{"compound": "cubic BN", "system": "Au_B center", "method": "DFT-HSE06", "remark": "spin-orbit coupling matters here, and is left out; less sure for a partly filled d or f shell; the host's gap may be too narrow", "E(+/0) - E_VBM [eV]": 1.61, "E_CBM - E(+/0) [eV]": 4.18, "E(0/-) - E_VBM [eV]": 2.67, "E_CBM - E(0/-) [eV]": 3.12}